[DFT-r2SCAN] 2H-AlN, H at an interstitial site adjacent to a Hf substitutional on Al, charge -1, C1 symmetry, atom: the defect's H, with 2 Al and 1 Hf as neighbours: largest eigenvalue of the on-site force-constant matrix (all other atoms held fixed) = 12.5 eV/Å², self-force constant along the middle principal axis with the rest of the lattice frozen = 8.13 eV/Å², minimum principal value of the onsite force-constant tensor Φii (all other atoms clamped) = 5.86 eV/Å², H − D isotopic difference in harmonic zero-point vibrational energy (ZPVE) = 82 meV